DFT results

At the DFT (r2SCAN) level, TaNbGe2As2 (space group P4mm) shows an absorption cross section per unit volume of a small sphere in water from 400 to 700 nm of 6.5 μm²/μm³ and an absorption cross section per unit volume of a small sphere in water from 700 to 1350 nm of 3.3 μm²/μm³.
At the DFT (r2SCAN) level, SrRh3Si7 (space group R-3c, No. 167) shows an ε_2^inter(3 eV) of 20 and an ε_2^inter(5 eV) of 15.
At the r²SCAN+rVV10 level, La4SiPSe2 (space group P2/m) shows an ε_2^inter(3 eV) of 7.5 and an ε_2^inter(5 eV) of 7.4.
At the r²SCAN+rVV10 shifted to the HSE06 gap level, CaHgGa2Cl8 (space group R-3, No. 148) shows an energy at which direct absorption first reaches 1 per micrometre of 3.51 eV, a computed energy difference ΔE (absorption onset minus band gap) of 0.14 eV, an energy at which direct absorption first reaches 10 per micrometre of 5.76 eV, a direct optical absorption coefficient α at λ = 589 nm of 0.00 per μm and an ideal solar cell efficiency η (thickness L = 0.5 μm, direct absorption) of 0.9 %.
According to DFT (r2SCAN), Gd5Tc2O12 (space group C2/m, No. 12) has an energy offset ΔE to the next same-spin valence band of 0.03 eV.
At the DFT (r2SCAN) level, BaNi2Zn (space group R-3m, No. 166) shows a Ni NQCC (absolute value) of 16.5 MHz, a highest zero-field quadrupole resonance frequency of the Ni nuclei of 8.23 MHz, a V_zz(Zn) of 9.75 ×10²¹ V/m², a η of the EFG at Zn of 0.00, a Zn NQCC (absolute value) of 28.8 MHz and a highest zero-field quadrupole resonance frequency of the Zn nuclei of 8.63 MHz.
At the r²SCAN+rVV10 level, La8As3Te4S (space group R-3m, No. 166) shows an avg. Bader charge (La) of 1.57 e, an avg. Bader charge (As) of -1.84 e, an avg. Bader charge (Te) of -1.36 e and an avg. Bader charge (S) of -1.57 e.
According to r²SCAN+rVV10, C12H20Cl2N2O2Pd (space group P21, No. 4) has an average volume of nitrogen atoms by Bader partitioning of 11.8 Å³, an average volume of hydrogen atoms by Bader partitioning of 6.6 Å³, an average volume of palladium atoms by Bader partitioning of 19.2 Å³, an average volume of carbon atoms by Bader partitioning of 8.0 Å³, an average volume of oxygen atoms by Bader partitioning of 15.4 Å³ and an average volume of chlorine atoms by Bader partitioning of 30.8 Å³.
At the DFT (r2SCAN) level, rhombohedral LiTi2(PO4)3 shows an electron density-of-states effective mass of 15 m_0, an effective density of states in the conduction band at 300 K of 1.5e+21 per cm³, a ΔE to next CB of 0.00 eV, a hole effective mass m_p* of 2.0 m_0, a m_dh* of 2.4 m_0 and a N_v at 300 K of 9.3e+19 per cm³.
At the DFT (r2SCAN) level, TlNb(AsO4)2 (space group P-3m1, No. 164) shows an energy above hull (E_hull) of 38 meV per atom, an E_coh per atom of 4.80 eV per atom, a crystal density of 4.68 g/cc and a formation energy E_f calculated with spin–orbit coupling (SOC) of -1.697 eV per atom.
According to r²SCAN+rVV10, SrGaBi (space group Pnma, No. 62) has a shear modulus G of 16.7 GPa, an elastic modulus of 43.2 GPa, a Poisson coefficient of 0.29, a crystal density of 6.40 g/cc, a bulk modulus of elasticity of 34.9 GPa and a Ranganathan–Ostoja-Starzewski anisotropy index of 0.79.
According to r²SCAN+rVV10, La2Y2CSb2 (space group I4/mmm, No. 139) has a shear modulus G of 35.3 GPa, an elastic modulus of 90.7 GPa, a Poisson coefficient of 0.29, a crystal density of 6.15 g/cc, a bulk modulus of elasticity of 70.6 GPa and a Ranganathan–Ostoja-Starzewski anisotropy index of 1.7.
At the DFT (r2SCAN) level, Sr3Ni7N4 (space group Immm) shows a DOS at the Fermi level of 0.35 per eV per atom.
At the r²SCAN+U level, Cr2ZrSbO8 (space group Cmmm, No. 65) shows a real dielectric function ε_1(633 nm) of 4.0 and an imaginary part of the relative permittivity at 633 nm of 0.41.
At the DFT (r2SCAN) level, YMg4Cu (space group Cmmm) shows a plasma frequency of 3.54 eV, an rms band velocity at the Fermi level of 4.79 ×10⁵ m/s, an interconnect figure of merit ρλ of 20.5 ×10⁻¹⁶ Ω m², a minimum plasma frequency of 2.61 eV, a highest plasma frequency ω_p in any direction of 4.62 eV and an electrical resistivity times electron mean free path (ρ·λ) for transport along the best axis of 13.1 ×10⁻¹⁶ Ω m².
According to hybrid DFT (HSE06), Tl2BaTiF8 (space group P2/m) has a computed band gap of 4.05 eV.